| Formula | Symmetry | Functional | Shear modulus of elasticity [GPa] | Tensile modulus [GPa] |
|---|---|---|---|---|
| Ta2Ni3Be | P63/mmc | r2SCAN meta-GGA | 117 | 298 |
| MgHf2Ti2Hg4B4 | P-3m1 | GGA-PBEsol | 66 | 168 |
| Mn₂WAl | Fm3̄m | r2SCAN meta-GGA | 80 | 204 |
| VW₃C₄ | P6₃/mmc | r2SCAN meta-GGA | 249 | 612 |
| Lu₂HfTi₃Ga₃N₃ | Cm | r2SCAN meta-GGA | 92 | 227 |
| Sr₃Ta₄O₁₂ | Im3̄ | r2SCAN meta-GGA | 111 | 280 |
| Tl₂Cu₂ZrTiTe₆ | C2/m | GGA-PBEsol | 19 | 49 |
| VW₅B₃ | Cm | r2SCAN meta-GGA | 183 | 462 |
| YMgPt | P6̄2m | r2SCAN meta-GGA | 25 | 70 |
| DyCu₂Si₂ | I4/mmm | r2SCAN meta-GGA | 81 | 200 |
| Ir₃ZnGa₂ | P4/mmm | GGA-PBEsol | 101 | 267 |
| Ti₃Si | I4̄ | r2SCAN meta-GGA | 65 | 168 |